With DD-r2SCAN, we obtain for V_La in A-type La2O3 (net spin 1 μB at charge 0 and 0 μB at charge -1, in a metastable form at charge -1) (remark: the same atoms are lower as another defect; the host also self-traps holes; from an extrapolated curve; such barriers missed their lab check, and real ones can be far lower) a hole capture barrier Eb (classical, CCD, initial charge state q = -1) of 0.00 eV and a hole capture barrier from Marcus theory (initial charge state -1) of 0.00 eV.
Calculations on the second transition state in the aqueous cleavage of the Si-N bond of Si(NH2)2F-NH2 (a cluster model of silicon nitride) by HF2⁻ (3 further explicit waters, etchant at 1 mol/L, associative path; at this point: Si-N breaks) with B3LYP-D4/C-PCM yield a Si–N_LG distance (LG: leaving group) of 3.173 angstrom and an imaginary frequency magnitude of 95 cm-1.
With PBEsol ΔSCF on r2SCAN+rVV10 geometries, we obtain for a C atom (bonded to 2 H and 2 C; the lower in binding energy of 2 such; one of 2 alike) of gaseous hexane (isolated molecule) a C 1s binding energy (referenced to the vacuum level, calibrated to one measured line) of 290.33 eV and a C 1s XPS peak shift in binding energy, referenced to C with 4 bonded H neighbours in CH4 vapour of -0.51 eV.
With harmonic transition-state theory on rev-vdW-DF2, we obtain for CH3CH2CH2(ads) → CH3CH2CH(ads) + H(ads) on hexagonal MoSi2(10-11) (Si termination) (remark: this method missed its lab check on barriers) a log10 kf(200 °C) in s⁻¹ of 5.9, a log10 kf(300 °C) in s⁻¹ of 7.1, a log10 kf(400 °C) in s⁻¹ of 7.9 and a log10 of the reverse rate coefficient in s⁻¹ per surface site at 300 °C, for unit coverages of the reacting species of 5.6.
With GGA-PBEsol, we obtain for N_As in cubic AsB (neutral) an onsite force constant Φii of the nitrogen atom along any direction of 16.6 eV/Å².
With GGA-PBEsol, we obtain for antipolar orthorhombic (Pbca) Hf0.5Zr0.5O2 with Ga on 6.25% of the cation sites and compensating vacancies on 1.56% of the O sites (clamped to the polar phase's (001) plane at +2% biaxial strain, in its own lowest orientation, one quasi-random Hf15Zr15Ga2O63 cell) (remark: not checked against measurements) an energy referenced to the polar Pca21 film of -5.9 meV per formula unit.
With HSE, we obtain for amorphous indium gallium zinc oxide (In:Ga:Zn = 3:2:1 in atomic ratio) with interstitial hydrogen (174-atom sample no. 4) (remark: a learned potential made the glass; the activation energy is too high, to judge by measurements) an activation energy for long-range migration out of the deepest trap site, charge +1 of 1.30 eV.
Calculations on an O atom (bonded to 2 In, 1 Ga and 1 Zn; 3.01 Å from the defect) at an O vacancy holding two H (charge 0; as two H on metals; the missing O was bonded to 2 In and 1 Ga; nearest metals Ga at 1.9 Å, In at 2.0 Å, In at 2.5 Å, Zn at 3.1 Å and Ga at 3.4 Å) in amorphous InGaZnO4 quenched at 3 K/ps with r²SCAN (remark: not checked against measurements; a learned potential made the glass; with the core hole its sign may differ) yield an initial-state O 1s core-level binding energy shift relative to the O average in the defect-free film of 0.37 eV and a change in the atom's initial-state O 1s binding energy on introducing the defect of -0.19 eV.